Q: What does DFT-HSE06 give for Ni on W's site in free-standing monolayer 2H-WS2 (remark: a hybrid suits the metal reservoir poorly; not checked against measurements)?
A: The neutral-state formation energy (reference phases: FCC Ni, BCC W) is 4.77 eV.

Task: estimate the rev-vdW-DF2 result for C substituting for S in free-standing monolayer 2H-MoS2 (remark: not checked against measurements).
Answer: formation energy when neutral (from graphite and α-S) 3.74 eV

Task: estimate the r²SCAN+rVV10 result for Mn_W + H adatom pair in a suspended 2H-WSe2 monolayer (remark: the same atoms are lower as another defect; a lower bound, as the guest's own compounds aren't counted; not checked against measurements).
Answer: formation energy when neutral (W-rich, with Mn from α-Mn and H from H2 gas) 1.89 eV and formation energy when neutral (Se-rich, with Mn from α-Mn and H from H2 gas) 0.27 eV